First-principles data

1. Ni3Li4O3F4 (space group No. 139): r²SCAN+U stabilisation energy of spiral magnetic order with respect to the lowest-energy collinear order 0.0 meV per magnetic atom, departure from collinearity between the closest mutually rotated neighbouring moments in the spiral 0.00 °, spin-spiral rotation angle per unit length 0 ° per nm
2. Fe5Al6 (space group Immm): r2SCAN meta-GGA stabilisation energy of spiral magnetic order with respect to the lowest-energy collinear order 0.0 meV per magnetic atom, departure from collinearity between the closest mutually rotated neighbouring moments in the spiral 0.00 °, spin-spiral rotation angle per unit length 0 ° per nm
3. Ba5Ru2O9(O2) (space group C2/c): r2SCAN meta-GGA stabilisation energy of spiral magnetic order with respect to the lowest-energy collinear order 0.8 meV per magnetic atom, spin-spiral wavelength λ 16 Å, departure from collinearity between the closest mutually rotated neighbouring moments in the spiral 62 °, spin-spiral rotation angle per unit length 226 ° per nm
4. wolframite-type MoMnO4 (space group No. 13): r²SCAN+U stabilisation energy of spiral magnetic order with respect to the lowest-energy collinear order 0.0 meV per magnetic atom, share of the cost of twisting the spins removed by exchange frustration 60 %, departure from collinearity between the closest mutually rotated neighbouring moments in the spiral 0.00 °, spin-spiral rotation angle per unit length 0 ° per nm
5. Al3Mn4Ti2 (space group No. 164): r2SCAN meta-GGA stabilisation energy of spiral magnetic order with respect to the lowest-energy collinear order 0.0 meV per magnetic atom, share of the cost of twisting the spins removed by exchange frustration 5 %, departure from collinearity between the closest mutually rotated neighbouring moments in the spiral 0.00 °, spin-spiral rotation angle per unit length 0 ° per nm
6. CuGd3O6 (space group No. 2): r2SCAN meta-GGA stabilisation energy of spiral magnetic order with respect to the lowest-energy collinear order 0.0 meV per magnetic atom, departure from collinearity between the closest mutually rotated neighbouring moments in the spiral 0.00 °, spin-spiral rotation angle per unit length 0 ° per nm
7. CuGdO2 (space group No. 166): r2SCAN meta-GGA stabilisation energy of spiral magnetic order with respect to the lowest-energy collinear order 0.5 meV per magnetic atom
8. Li4Fe3AlO8 (space group R-3m): r²SCAN+U stabilisation energy of spiral magnetic order with respect to the lowest-energy collinear order 0.3 meV per magnetic atom
9. beta-V2Mn2O7 (space group No. 12): r²SCAN+U stabilisation energy of spiral magnetic order with respect to the lowest-energy collinear order 0.0 meV per magnetic atom, share of the cost of twisting the spins removed by exchange frustration 5 %, departure from collinearity between the closest mutually rotated neighbouring moments in the spiral 0.00 °, spin-spiral rotation angle per unit length 0 ° per nm
10. SnVO5P (space group No. 2): r²SCAN+U stabilisation energy of spiral magnetic order with respect to the lowest-energy collinear order 0.0 meV per magnetic atom, departure from collinearity between the closest mutually rotated neighbouring moments in the spiral 0.00 °, spin-spiral rotation angle per unit length 0 ° per nm
11. MgFe2O(PO4)2 (space group Pnma): r²SCAN+U stabilisation energy of spiral magnetic order with respect to the lowest-energy collinear order 1.3 meV per magnetic atom, spin-spiral wavelength λ 20 Å, departure from collinearity between the closest mutually rotated neighbouring moments in the spiral 56 °, spin-spiral rotation angle per unit length 180 ° per nm
12. Ir8Fe3 (space group No. 12): r2SCAN meta-GGA stabilisation energy of spiral magnetic order with respect to the lowest-energy collinear order 0.0 meV per magnetic atom, departure from collinearity between the closest mutually rotated neighbouring moments in the spiral 0.00 °, spin-spiral rotation angle per unit length 0 ° per nm